Calculated properties

| Formula | Space group | Theory | Remark | net magnetization [μB/atom] |
|---|---|---|---|---|
| Zr3As2 | Pnma, #62 | r²SCAN | - | 0.0 |
| CuC2H4SI | P-1 | r²SCAN+rVV10 | - | 0.0 |
| GaCa6N5 | P63/mcm, #193 | r²SCAN+rVV10 | - | 0.0 |
| BiICl2 | C2/m, #12 | r²SCAN+rVV10 | - | 0.0 |
| CsGaP | C2/m | r²SCAN+rVV10 | - | 0.0 |
| Ga3Sc5 | P63/mcm, #193 | r²SCAN | - | 0.0 |
| DyAsTe | Pnma, #62 | r²SCAN | 4f moments left out | 0.0 |
| AlCoLi2O4 | C2/m, #12 | r²SCAN+rVV10 | - | 0.0 |
| PdHf3C | Cmcm, #63 | r²SCAN | - | 0.0 |
| In3Ag3Mg | R-3, #148 | r²SCAN | - | 0.0 |
| GaMg15 | P-6m2, #187 | r²SCAN | - | 0.0 |
| DyMoO4Br | P-1 | HSE | 4f moments left out | 0.0 |
| SnGa4Sb2Se | I-42m, #121 | HSE | - | 0.0 |
| ZrY2N3 | P-3m1, #164 | GGA-PBEsol | - | 0.0 |
| CrW8 | R-3, #148 | r²SCAN | - | 0.0 |
| Ag16Cd7Ge8NbTe8Se24 | Cm, #8 | r²SCAN+rVV10 | - | 0.0 |
| Fe3Hf | P63/mmc, #194 | r²SCAN | - | 1.5 |
| Ti8CN4 | P-4m2 | r²SCAN | - | 0.0 |
| SnCoAs | Pmn21, #31 | r²SCAN+rVV10 | - | 0.0 |
| double perovskite LuBa2SbO6 | - | HSE | - | 0.0 |
| Zr4C3O | Cmmm, #65 | r²SCAN | - | 0.0 |
| ZnNi3La3 | Cmcm, #63 | r²SCAN+rVV10 | - | 0.0 |
| InZn2PN4 | Pmn21, #31 | r²SCAN | - | 0.0 |
| zinc(II) selenide | Fm-3m, #225 | r²SCAN | - | 0.0 |